Calculated properties

r2SCAN predicts that Ta2Nb4W (space group P-1) has a C45 of -6.5 GPa, a C46 of -11.9 GPa and a C56 of 1.2 GPa.

r2SCAN predicts that Ca3Ni2Zn9 (space group Immm) has a width of the energy range where the principal components of Re ε differ in sign of 0.00 eV and a mean ε2 over 800–2500 nm (interband only, no Drude term) of 46.

r2SCAN+rVV10 gives Ba4Pd2CuZn (space group P-6m2) a B_0 of 19 GPa.

r2SCAN gives Y6Au5 (space group Immm) a N_4d(E_F) of Y in states/(eV·Y atom) of 0.80 and a N_5d(E_F) of Au in states/(eV·Au atom) of 0.088.